LAK on r2SCAN geometries gives an O atom (neighbours Ga at 1.93 Å (which has 4 O), Ga at 1.96 Å (4 O), Ga at 1.97 Å (4 O), Ga at 2.13 Å (5 O); 2.21 Å from the defect) at an O vacancy (charge +2; the missing O was bonded to 2 Ga and 1 Zn; nearest metals Ga at 1.8 Å, Zn at 2.0 Å, Ga at 2.1 Å, Ga at 3.3 Å and Ga at 3.7 Å) in low-density a-InGaZnO$_{4}$ (ρ = 5.53 g/cm³) (remark: such values missed their lab check; a learned potential made the glass) a quadrupole coupling C_Q of ¹⁷O of -1.74 MHz and a field-gradient asymmetry η of 0.75.

HSE06 on r2SCAN geometries predicts that an O atom (bonded to 3 In and 1 Zn; 3.42 Å from the defect) at an O vacancy holding one H (charge -1; as H on metal; the missing O was bonded to 3 In and 1 Zn; nearest metals In at 1.9 Å, Zn at 2.3 Å, In at 2.3 Å, In at 2.5 Å and In at 3.7 Å) in amorphous multicomponent oxide with In, Ga and Zn cations in a mole ratio of 5:1:3 (remark: such values missed their lab check; a learned potential made the glass; it may ionize in a larger cell; metals trap two of the electrons, and in HSE06 such forms are almost never as stable as charge +1) has a quadrupole coupling C_Q of ¹⁷O of 0.43 MHz.

HSE06 on r2SCAN geometries predicts that an O atom (bonded to 3 Ga at 1.83 to 1.91 Å) in amorphous GaZnO_x (Ga/Zn = 2/1) (sample 1, generated by quenching, no defect introduced) (remark: such values missed their lab check; a learned potential made the glass) has a quadrupole coupling C_Q of ¹⁷O of 5.22 MHz.

HSE06 on r2SCAN geometries gives an O atom (bonded to 3 In and 1 Zn; to 3 In without the defect; 3.76 Å from the defect) at an O vacancy (charge +2; the missing O was bonded to 2 In and 1 Ga; nearest metals In at 2.3 Å, Ga at 2.4 Å, In at 2.4 Å, In at 2.7 Å and Ga at 3.5 Å) in amorphous multicomponent oxide with In, Ga and Zn cations in a mole ratio of 2:1:1 (remark: such values missed their lab check; a learned potential made the glass; includes a lasting rearrangement of the glass) a quadrupole coupling C_Q of ¹⁷O of -1.15 MHz.